Calculated properties

- vanadium(III) chloride (VCl$_{3}$), 2D slab: r2SCAN+rVV10 magnetization M 0.50 Bohr magnetons per atom
- Si$_{7}$C (Pm, no. 6), ε$_{biax}$ = +1% in the (100) plane: Tersoff (force field) volume 17.2 Å³ per atom
- LiC2N3 (Cmcm): rVV10 (remark: doubtful) harmonic mean of the directional hole effective masses 2.526 m_0
- tin dioxide (SnO$_{2}$) (P6$_{2}$22, no. 180): HSE06 conduction-band effective mass 0.36 m_0; vs measured: SnO2 (P42/mnm): electron mass 0.3 m_e (density-of-states)
- Al$_{4}$MgLa (F$\bar{4}$3m, no. 216): HSE12s volume 20.9 Å³ per atom
- Lu$_{2}$YFr$_{3}$S$_{6}$ (C2/m, no. 12), at p = 1 GPa: optB88-vdW calculated E$_{g}$ (direct) 2.378 eV
- Zn$_{5}$Hg$_{2}$Te$_{7}$ (I$\bar{4}$m2, no. 119): PBEsol Θ$_{D}$ (elastic) 191.1 K
- HgKCl$_{3}$ (Pm$\bar{3}$m, no. 221): r²SCAN formation enthalpy -1.33 eV/atom; vs measured: HgKCl3 (phase not stated): formation enthalpy -671.1 kJ/mol, or -1.391 eV/atom